First-principles data

Crystal & Space group & Case & Functional & Remark & Result \\
\hline
TaAs & I41md & free-standing 0.6 nm diameter [110] nanowire, 8 atoms per repeat, as Ta4As4 & r²SCAN & - & N$_{broken}$/N$_{bulk}$ for bonds no longer than 3.13 Å in the ideal cut 38 %; proportion of under-coordinated atoms in the unrelaxed, as-cut geometry 100 % \\
InAs (F-43m) with Zn on 1.56% of the In sites (2.8×10²⁰ cm⁻³) & - & periodic array of neutral dopants, at the undoped r2SCAN+rVV10 lattice & r²SCAN & not checked against measurements & change in the Fermi level's distance below the VBM on including SOC (rigid bands of the undoped host holding as many holes) 0.083 eV \\
Si(001)-(2×1) slab with the remaining surface sites passivated by hydrogen & - & band of the bend of SiH bonded to Cl and two Si (the higher in wavenumber of 2 such; one mode per cell) at the reacting site before the step Cl* + H* → HCl(g) (with one atom from each of two neighbouring top atoms that aren't dimerised (SiH-Cl and GeH-H); each site atom also has an outer H), 2.4 nm² cell & r2SCAN+rVV10 & - & band position (harmonic approximation) 772 cm^-1; vibrational wavenumber in the harmonic approximation with hydrogen exchanged for deuterium 563 cm^-1 \\
amorphous SiO2 with 4.1 OH per nm² & - & band of the Hf-N stretch of N bonded to two C and Hf (mixed with the rock of CH3 bonded to N; the higher in wavenumber of 2 such; one mode per cell) at the reacting site before the step O-H* + O-Hf(C5H5)(NMe2)2* → (O)2Hf(C5H5)(NMe2)* + HNMe2 (earlier: HfCp(NMe2)3 binds at O-H and loses NMe2 as HNMe2), 1.5 nm² cell & GGA-PBEsol & one small patch, and a learned potential made the glass & average length of the stretching bonds 1.999 Å \\
vaporization of 1/2 Mn₂(CO)₁₀(s) as MnC₅O₅(g) & - & molecular crystal in the C2/c structure, primitive cell of 2 formula units & rev-vdW-DF2 & this method missed its lab check on differences between like compounds; this functional's sublimation energies depend on the pseudopotentials & static-lattice sublimation energy 127.9 kJ mol⁻¹; subl. enthalpy (298 K) 121.5 kJ mol⁻¹ \\
MgCuSn & F-43m & r2SCAN structure & GGA-PBEsol & - & areal ballistic conductance for transport normal to the (001) plane 0.705 ×10¹⁵ S/m²; areal ballistic conductance for transport normal to the (110) plane 0.686 ×10¹⁵ S/m²; areal ballistic conductance for transport normal to the (111) plane 0.712 ×10¹⁵ S/m² \\
regular Hf–O bond near the interface between amorphous InGaZn$_{4}$O$_{7}$ and amorphous HfO$_{2}$ on top of it & - & 1.7 Å into the amorphous HfO2 from interface 2, total charge 0, reaction: among the atoms of Hf-O + HF, a step that breaks In-F, Zn-F, Hf-O, Hf-O and O-H and forms Zn-O, O-H, Hf-F and Hf-F & RPBE & one path at one site in one model; a more direct path may be much lower; may include a change elsewhere in the stack; not checked against measurements & activation energy of the forward reaction 1.79 eV; reverse reaction barrier 0.68 eV \\
dissociative electron capture by gaseous MoSF$_{2}$ to give MoSF + F⁻ & - & - & ωB97M-V//ωB97X-D3(BJ) & not checked against measurements & reaction threshold energy from thermochemistry at 0 K 1.99 eV \\